According to MACE-MPA-0 (machine-learned potential), In1 Sn1 Ti6 [P2_1/m] (2 + 2 superlattice) has an energy of formation of -0.22 eV/atom.

According to SCAN+rVV10, Ge1 Pb1 Pt4 Y2 [P-6m2] (2 + 2 superlattice) (remark: doubtful: it includes the strain energy of another functional's geometry) has an energy of formation of -1.00 eV/atom.